DFT results

compound & symmetry & theory & remark & formation energy from the elements [eV atom⁻¹] \\
\hline
IrCo$_{7}$ & P4/mmm, no. 123 & PET-OMat-S (machine-learned potential) & - & 0.11 \\
MgGe2 & R-3m & DFT-LDA & - & -0.07 \\
NbWCr4 & Pmma & PET-OMat-S (machine-learned potential) & - & 0.02 \\
NaLaSeSO$_{8}$ & P3m1, no. 156 & DFT-LDA & doubtful: it includes the strain energy of another functional's geometry & -2.10 \\